Calculations on Be1 Cu2 Ge1 S4 (I-42m) with AMSET without the carriers' screening of phonons (r2SCAN's bands fitted to HSE06's, with spin-orbit coupling) yield an AMSET electron drift mobility at T = 600 K of 58 cm²/(V s), an AMSET thermopower at n = 10¹⁹ cm⁻³ and T = 600 K of -358 μV K⁻¹, an AMSET electron mobility along the second-best axis at 600 K of 74 cm²/(V s), an intrinsic electron–polar-phonon scattering rate at 600 K of 52.8 per ps, a POP share of the total electron scattering rate at 600 K (pure crystal) of 87 % and an n-type electrical conductivity from AMSET at a carrier density of 10¹⁹ cm⁻³ and T = 600 K of 60 S/cm. Calculations on Cu2 Hg1 S2 Si1 Te2 (C2) (temperature: 600, carriers: electrons, doping: 19) with AMSET, without screening, in r2SCAN with spin-orbit coupling yield an AMSET electron drift mobility at T = 600 K of 152 cm²/(V s) and an AMSET thermopower at n = 10¹⁹ cm⁻³ and T = 600 K of -205 μV K⁻¹. With AMSET without the carriers' screening of phonons (r2SCAN's bands fitted to HSE06's, with spin-orbit coupling), we obtain for Bi1 S6 Sb3 (P21/m) an AMSET electron drift mobility at T = 600 K of 13 cm²/(V s), an AMSET power factor at 600 K and optimal electron doping of 2.8 μW/(cm K²), an AMSET thermopower at n = 10¹⁹ cm⁻³ and T = 600 K of -302 μV K⁻¹, a peak n-type ZT at 600 K with an assumed lattice thermal conductivity of 0.15, an AMSET electron mobility along the second-best axis at 600 K of 11 cm²/(V s) and an intrinsic electron–polar-phonon scattering rate at 600 K of 253.9 per ps. With AMSET without the carriers' screening of phonons (r2SCAN's bands fitted to HSE06's, with spin-orbit coupling), we obtain for Na2ZnO2 (P21/c) an AMSET electron drift mobility at T = 600 K of 17 cm²/(V s), an AMSET power factor at 600 K and optimal electron doping of 1.6 μW/(cm K²), an AMSET thermopower at n = 10¹⁹ cm⁻³ and T = 600 K of -233 μV K⁻¹, a peak n-type ZT at 600 K with an assumed lattice thermal conductivity of 0.09, an AMSET electron mobility along the second-best axis at 600 K of 17 cm²/(V s) and an intrinsic electron–polar-phonon scattering rate at 600 K of 289.0 per ps. With AMSET without the carriers' screening of phonons (r2SCAN's bands fitted to HSE06's, with spin-orbit coupling), we obtain for Cu2 In2 S5 Zn1 (Cm) an AMSET electron drift mobility at T = 600 K of 159 cm²/(V s), an AMSET power factor at 600 K and optimal electron doping of 5.9 μW/(cm K²), an AMSET thermopower at n = 10¹⁹ cm⁻³ and T = 600 K of -177 μV K⁻¹, a peak n-type ZT at 600 K with an assumed lattice thermal conductivity of 0.29, an AMSET electron mobility along the second-best axis at 600 K of 157 cm²/(V s) and an intrinsic electron–polar-phonon scattering rate at 600 K of 54.2 per ps. Calculations on ordered Mg0.5Cd0.5Te (P-4m2) with AMSET without the carriers' screening of phonons (r2SCAN's bands fitted to HSE06's, with spin-orbit coupling) yield an AMSET electron drift mobility at T = 600 K of 108 cm²/(V s), an AMSET power factor at 600 K and optimal electron doping of 3.8 μW/(cm K²), an AMSET thermopower at n = 10¹⁹ cm⁻³ and T = 600 K of -167 μV K⁻¹, a peak n-type ZT at 600 K with an assumed lattice thermal conductivity of 0.19, an AMSET electron mobility along the second-best axis at 600 K of 112 cm²/(V s) and an intrinsic electron–polar-phonon scattering rate at 600 K of 93.6 per ps. With AMSET without the carriers' screening of phonons (r2SCAN's bands fitted to HSE06's, with spin-orbit coupling), we obtain for zinc-blende BePo an AMSET electron drift mobility at T = 600 K of 151 cm²/(V s), an AMSET power factor at 600 K and optimal electron doping of 36.7 μW/(cm K²), an AMSET thermopower at n = 10¹⁹ cm⁻³ and T = 600 K of -374 μV K⁻¹, a peak n-type ZT at 600 K with an assumed lattice thermal conductivity of 1.21, an AMSET electron mobility along the second-best axis at 600 K of 151 cm²/(V s) and an intrinsic electron–polar-phonon scattering rate at 600 K of 23.1 per ps. With AMSET without the carriers' screening of phonons (r2SCAN's bands fitted to HSE06's, with spin-orbit coupling), we obtain for Cu4 Hf1 Se4 (P-43m) (temperature: 600, bands: hse06, carriers: electrons, doping: 19) an AMSET electron drift mobility at T = 600 K of 21 cm²/(V s), an AMSET electron mobility along the second-best axis at 600 K of 21 cm²/(V s), a POP share of the total electron scattering rate at 600 K (pure crystal) of 93 %, an intrinsic electron–polar-phonon scattering rate at 600 K of 65.5 per ps, an AMSET carrier mobility at an n-type doping level of 10¹⁹ cm⁻³ and T = 600 K of 15 cm²/(V s) and an n-type electrical conductivity from AMSET at a carrier density of 10¹⁹ cm⁻³ and T = 600 K of 25 S/cm. With AMSET without the carriers' screening of phonons (r2SCAN's bands fitted to HSE06's, with spin-orbit coupling), we obtain for Ba1 Mg2 P2 (P-3m1) an AMSET electron drift mobility at T = 600 K of 22 cm²/(V s), an AMSET power factor at 600 K and optimal electron doping of 16.0 μW/(cm K²), an AMSET thermopower at n = 10¹⁹ cm⁻³ and T = 600 K of -404 μV K⁻¹, a peak n-type ZT at 600 K with an assumed lattice thermal conductivity of 0.61, an AMSET electron mobility along the second-best axis at 600 K of 30 cm²/(V s) and an intrinsic electron–polar-phonon scattering rate at 600 K of 176.5 per ps. With AMSET without the carriers' screening of phonons (r2SCAN's bands fitted to HSE06's, with spin-orbit coupling), we obtain for Be1 Mg1 P4 Sn2 (I-4) an AMSET electron drift mobility at T = 600 K of 85 cm²/(V s), an AMSET thermopower at n = 10¹⁹ cm⁻³ and T = 600 K of -394 μV K⁻¹, an AMSET electron mobility along the second-best axis at 600 K of 106 cm²/(V s), an intrinsic electron–polar-phonon scattering rate at 600 K of 44.6 per ps, a POP share of the total electron scattering rate at 600 K (pure crystal) of 91 % and a thermoelectric power factor (PF) anisotropy ratio, best/worst axis, with electron doping optimised for the best axis (AMSET, T = 600 K) of 3.7. With AMSET without the carriers' screening of phonons (r2SCAN's bands fitted to HSE06's, with spin-orbit coupling), we obtain for Cd3Te2S (P3m1) an AMSET electron drift mobility at T = 600 K of 139 cm²/(V s), an AMSET power factor at 600 K and optimal electron doping of 3.6 μW/(cm K²), an AMSET thermopower at n = 10¹⁹ cm⁻³ and T = 600 K of -149 μV K⁻¹, a peak n-type ZT at 600 K with an assumed lattice thermal conductivity of 0.19, an AMSET electron mobility along the second-best axis at 600 K of 135 cm²/(V s) and an intrinsic electron–polar-phonon scattering rate at 600 K of 81.3 per ps. Calculations on AgCdAlTe3 (Cm) with AMSET without the carriers' screening of phonons (r2SCAN's bands fitted to HSE06's, with spin-orbit coupling) yield an AMSET electron drift mobility at T = 600 K of 171 cm²/(V s), an AMSET thermopower at n = 10¹⁹ cm⁻³ and T = 600 K of -165 μV K⁻¹, an AMSET electron mobility along the second-best axis at 600 K of 152 cm²/(V s), an intrinsic electron–polar-phonon scattering rate at 600 K of 55.6 per ps, a POP share of the total electron scattering rate at 600 K (pure crystal) of 93 % and a thermoelectric power factor (PF) anisotropy ratio, best/worst axis, with electron doping optimised for the best axis (AMSET, T = 600 K) of 17.0. With AMSET without the carriers' screening of phonons (r2SCAN's bands fitted to HSE06's, with spin-orbit coupling), we obtain for CuVO4 (Imma) an AMSET electron drift mobility at T = 600 K of 1 cm²/(V s), an AMSET power factor at 600 K and optimal electron doping of 3.6 μW/(cm K²), an AMSET thermopower at n = 10¹⁹ cm⁻³ and T = 600 K of -584 μV K⁻¹, a peak n-type ZT at 600 K with an assumed lattice thermal conductivity of 0.21, an AMSET electron mobility along the second-best axis at 600 K of 0.0 cm²/(V s) and an intrinsic electron–polar-phonon scattering rate at 600 K of 700.6 per ps. Calculations on Hf2 N2 S1 (Immm) with AMSET without the carriers' screening of phonons (r2SCAN's bands fitted to HSE06's, with spin-orbit coupling) yield an AMSET electron drift mobility at T = 600 K of 14 cm²/(V s), an AMSET power factor at 600 K and optimal electron doping of 15.5 μW/(cm K²), an AMSET thermopower at n = 10¹⁹ cm⁻³ and T = 600 K of -427 μV K⁻¹, a peak n-type ZT at 600 K with an assumed lattice thermal conductivity of 0.57, an AMSET electron mobility along the second-best axis at 600 K of 20 cm²/(V s) and an intrinsic electron–polar-phonon scattering rate at 600 K of 174.2 per ps. Calculations on Au1 Na2 P1 (Cmcm) with AMSET without the carriers' screening of phonons (r2SCAN's bands fitted to HSE06's, with spin-orbit coupling) yield an AMSET electron drift mobility at T = 600 K of 84 cm²/(V s), an AMSET power factor at 600 K and optimal electron doping of 14.6 μW/(cm K²), an AMSET thermopower at n = 10¹⁹ cm⁻³ and T = 600 K of -275 μV K⁻¹, a peak n-type ZT at 600 K with an assumed lattice thermal conductivity of 0.55, an AMSET electron mobility along the second-best axis at 600 K of 28 cm²/(V s) and an intrinsic electron–polar-phonon scattering rate at 600 K of 100.3 per ps. With AMSET without the carriers' screening of phonons (r2SCAN's bands fitted to HSE06's, with spin-orbit coupling), we obtain for ordered Hg0.25Cd0.75Se (P-43m) an AMSET electron drift mobility at T = 600 K of 192 cm²/(V s), an AMSET power factor at 600 K and optimal electron doping of 3.2 μW/(cm K²), an AMSET thermopower at n = 10¹⁹ cm⁻³ and T = 600 K of -117 μV K⁻¹, a peak n-type ZT at 600 K with an assumed lattice thermal conductivity of 0.17, an AMSET electron mobility along the second-best axis at 600 K of 192 cm²/(V s) and an intrinsic electron–polar-phonon scattering rate at 600 K of 86.9 per ps. Calculations on ZrSnSe4 (Imm2) with AMSET without the carriers' screening of phonons (r2SCAN's bands fitted to HSE06's, with spin-orbit coupling) yield an AMSET electron drift mobility at T = 600 K of 16 cm²/(V s), an AMSET power factor at 600 K and optimal electron doping of 26.0 μW/(cm K²), an AMSET thermopower at n = 10¹⁹ cm⁻³ and T = 600 K of -477 μV K⁻¹, a peak n-type ZT at 600 K with an assumed lattice thermal conductivity of 0.91, an AMSET electron mobility along the second-best axis at 600 K of 3 cm²/(V s) and an intrinsic electron–polar-phonon scattering rate at 600 K of 195.6 per ps. Calculations on Ba1 Cu1 S3 Y1 (Cmcm) with AMSET without the carriers' screening of phonons (r2SCAN's bands fitted to HSE06's, with spin-orbit coupling) yield an AMSET electron drift mobility at T = 600 K of 11 cm²/(V s), an AMSET power factor at 600 K and optimal electron doping of 3.6 μW/(cm K²), an AMSET thermopower at n = 10¹⁹ cm⁻³ and T = 600 K of -320 μV K⁻¹, a peak n-type ZT at 600 K with an assumed lattice thermal conductivity of 0.17, an AMSET electron mobility along the second-best axis at 600 K of 8 cm²/(V s) and an intrinsic electron–polar-phonon scattering rate at 600 K of 288.6 per ps. Calculations on Se3 Sn2 (Pnma) with AMSET without the carriers' screening of phonons (r2SCAN's bands fitted to HSE06's, with spin-orbit coupling) yield an AMSET electron drift mobility at T = 600 K of 24 cm²/(V s), an AMSET power factor at 600 K and optimal electron doping of 22.8 μW/(cm K²), an AMSET thermopower at n = 10¹⁹ cm⁻³ and T = 600 K of -419 μV K⁻¹, a peak n-type ZT at 600 K with an assumed lattice thermal conductivity of 0.87, an AMSET electron mobility along the second-best axis at 600 K of 16 cm²/(V s) and an intrinsic electron–polar-phonon scattering rate at 600 K of 138.9 per ps. With AMSET without the carriers' screening of phonons (r2SCAN's bands fitted to HSE06's, with spin-orbit coupling), we obtain for Sc2Se2S (C2/m) an AMSET electron drift mobility at T = 600 K of 19 cm²/(V s), an AMSET power factor at 600 K and optimal electron doping of 12.1 μW/(cm K²), an AMSET thermopower at n = 10¹⁹ cm⁻³ and T = 600 K of -388 μV K⁻¹, a peak n-type ZT at 600 K with an assumed lattice thermal conductivity of 0.50, an AMSET electron mobility along the second-best axis at 600 K of 19 cm²/(V s) and an intrinsic electron–polar-phonon scattering rate at 600 K of 198.2 per ps. With AMSET without the carriers' screening of phonons (r2SCAN's bands fitted to HSE06's, with spin-orbit coupling), we obtain for Bi1 In1 Se3 (P21/m) an AMSET electron drift mobility at T = 600 K of 23 cm²/(V s), an AMSET power factor at 600 K and optimal electron doping of 3.4 μW/(cm K²), an AMSET thermopower at n = 10¹⁹ cm⁻³ and T = 600 K of -274 μV K⁻¹, a peak n-type ZT at 600 K with an assumed lattice thermal conductivity of 0.18, an AMSET electron mobility along the second-best axis at 600 K of 12 cm²/(V s) and an intrinsic electron–polar-phonon scattering rate at 600 K of 183.0 per ps. Calculations on La3Cu3Sb4 (I-43d) with AMSET without the carriers' screening of phonons (r2SCAN's bands fitted to HSE06's, with spin-orbit coupling) yield an AMSET electron drift mobility at T = 600 K of 266 cm²/(V s), an AMSET power factor at 600 K and optimal electron doping of 38.5 μW/(cm K²), an AMSET thermopower at n = 10¹⁹ cm⁻³ and T = 600 K of -273 μV K⁻¹, a peak n-type ZT at 600 K with an assumed lattice thermal conductivity of 1.16, an AMSET electron mobility along the second-best axis at 600 K of 266 cm²/(V s) and an intrinsic electron–polar-phonon scattering rate at 600 K of 23.2 per ps. With AMSET without the carriers' screening of phonons (r2SCAN's bands fitted to HSE06's, with spin-orbit coupling), we obtain for ordered MgSe0.5S0.5 (P-4m2) an AMSET electron drift mobility at T = 600 K of 43 cm²/(V s), an AMSET power factor at 600 K and optimal electron doping of 2.9 μW/(cm K²), an AMSET thermopower at n = 10¹⁹ cm⁻³ and T = 600 K of -216 μV K⁻¹, a peak n-type ZT at 600 K with an assumed lattice thermal conductivity of 0.15, an AMSET electron mobility along the second-best axis at 600 K of 42 cm²/(V s) and an intrinsic electron–polar-phonon scattering rate at 600 K of 137.8 per ps. Calculations on Be1 Cd1 P4 Si2 (I-4) with AMSET without the carriers' screening of phonons (r2SCAN's bands fitted to HSE06's, with spin-orbit coupling) yield an AMSET electron drift mobility at T = 600 K of 118 cm²/(V s), an AMSET power factor at 600 K and optimal electron doping of 43.8 μW/(cm K²), an AMSET thermopower at n = 10¹⁹ cm⁻³ and T = 600 K of -408 μV K⁻¹, a peak n-type ZT at 600 K with an assumed lattice thermal conductivity of 1.38, an AMSET electron mobility along the second-best axis at 600 K of 104 cm²/(V s) and an intrinsic electron–polar-phonon scattering rate at 600 K of 27.6 per ps. Calculations on Ag1 Ga1 Se3 Zn1 (C2221) (temperature: 600, bands: hse06, carriers: electrons, doping: 19) with AMSET without the carriers' screening of phonons (r2SCAN's bands fitted to HSE06's, with spin-orbit coupling) yield an AMSET electron drift mobility at T = 600 K of 201 cm²/(V s), an AMSET electron mobility along the second-best axis at 600 K of 203 cm²/(V s), a POP share of the total electron scattering rate at 600 K (pure crystal) of 96 %, an intrinsic electron–polar-phonon scattering rate at 600 K of 59.5 per ps, an AMSET carrier mobility at an n-type doping level of 10¹⁹ cm⁻³ and T = 600 K of 143 cm²/(V s) and an n-type electrical conductivity from AMSET at a carrier density of 10¹⁹ cm⁻³ and T = 600 K of 229 S/cm. Calculations on Cd2 Mg1 Te3 (Imm2) (temperature: 600, bands: hse06, carriers: electrons, doping: 19) with AMSET without the carriers' screening of phonons (r2SCAN's bands fitted to HSE06's, with spin-orbit coupling) yield an AMSET electron drift mobility at T = 600 K of 133 cm²/(V s), an AMSET electron mobility along the second-best axis at 600 K of 130 cm²/(V s), a POP share of the total electron scattering rate at 600 K (pure crystal) of 96 %, an intrinsic electron–polar-phonon scattering rate at 600 K of 83.4 per ps, an AMSET carrier mobility at an n-type doping level of 10¹⁹ cm⁻³ and T = 600 K of 102 cm²/(V s) and an n-type electrical conductivity from AMSET at a carrier density of 10¹⁹ cm⁻³ and T = 600 K of 164 S/cm. Calculations on Ag2 Be1 S4 Sn1 (I-42m) with AMSET without the carriers' screening of phonons (r2SCAN's bands fitted to HSE06's, with spin-orbit coupling) yield an AMSET electron drift mobility at T = 600 K of 74 cm²/(V s), an AMSET power factor at 600 K and optimal electron doping of 4.7 μW/(cm K²), an AMSET thermopower at n = 10¹⁹ cm⁻³ and T = 600 K of -216 μV K⁻¹, a peak n-type ZT at 600 K with an assumed lattice thermal conductivity of 0.23, an AMSET electron mobility along the second-best axis at 600 K of 86 cm²/(V s) and an intrinsic electron–polar-phonon scattering rate at 600 K of 83.2 per ps. With AMSET without the carriers' screening of phonons (r2SCAN's bands fitted to HSE06's, with spin-orbit coupling), we obtain for Ca1 Cu2 O4 (I41/a) an AMSET electron drift mobility at T = 600 K of 7 cm²/(V s), an AMSET power factor at 600 K and optimal electron doping of 8.9 μW/(cm K²), an AMSET thermopower at n = 10¹⁹ cm⁻³ and T = 600 K of -462 μV K⁻¹, a peak n-type ZT at 600 K with an assumed lattice thermal conductivity of 0.42, an AMSET electron mobility along the second-best axis at 600 K of 8 cm²/(V s) and an intrinsic electron–polar-phonon scattering rate at 600 K of 106.2 per ps. With AMSET without the carriers' screening of phonons (r2SCAN's bands fitted to HSE06's, with spin-orbit coupling), we obtain for I1 S1 Sc1 (Pmmn) an AMSET electron drift mobility at T = 600 K of 2 cm²/(V s), an AMSET power factor at 600 K and optimal electron doping of 12.2 μW/(cm K²), an AMSET thermopower at n = 10¹⁹ cm⁻³ and T = 600 K of -608 μV K⁻¹, a peak n-type ZT at 600 K with an assumed lattice thermal conductivity of 0.57, an AMSET electron mobility along the second-best axis at 600 K of 1 cm²/(V s) and an intrinsic electron–polar-phonon scattering rate at 600 K of 439.1 per ps. With AMSET without the carriers' screening of phonons (r2SCAN's bands fitted to HSE06's, with spin-orbit coupling), we obtain for Ag1 Cu1 In10 S16 (P-4m2) an AMSET electron drift mobility at T = 600 K of 129 cm²/(V s), an AMSET power factor at 600 K and optimal electron doping of 3.8 μW/(cm K²), an AMSET thermopower at n = 10¹⁹ cm⁻³ and T = 600 K of -153 μV K⁻¹, a peak n-type ZT at 600 K with an assumed lattice thermal conductivity of 0.19, an AMSET electron mobility along the second-best axis at 600 K of 130 cm²/(V s) and an intrinsic electron–polar-phonon scattering rate at 600 K of 85.4 per ps. With AMSET without the carriers' screening of phonons (r2SCAN's bands fitted to HSE06's, with spin-orbit coupling), we obtain for Hf2ZrN4 (C2/m) (temperature: 600, bands: hse06, carriers: electrons, doping: 19) an AMSET electron drift mobility at T = 600 K of 21 cm²/(V s), an AMSET electron mobility along the second-best axis at 600 K of 14 cm²/(V s), a POP share of the total electron scattering rate at 600 K (pure crystal) of 93 %, an intrinsic electron–polar-phonon scattering rate at 600 K of 118.3 per ps, an AMSET carrier mobility at an n-type doping level of 10¹⁹ cm⁻³ and T = 600 K of 19 cm²/(V s) and an n-type electrical conductivity from AMSET at a carrier density of 10¹⁹ cm⁻³ and T = 600 K of 31 S/cm. With AMSET without the carriers' screening of phonons (r2SCAN's bands fitted to HSE06's, with spin-orbit coupling), we obtain for Bi1 Cu1 Te2 (Pnma) an AMSET electron drift mobility at T = 600 K of 22 cm²/(V s), an AMSET power factor at 600 K and optimal electron doping of 28.7 μW/(cm K²), an AMSET thermopower at n = 10¹⁹ cm⁻³ and T = 600 K of -408 μV K⁻¹, a peak n-type ZT at 600 K with an assumed lattice thermal conductivity of 1.02, an AMSET electron mobility along the second-best axis at 600 K of 22 cm²/(V s) and an intrinsic electron–polar-phonon scattering rate at 600 K of 105.6 per ps.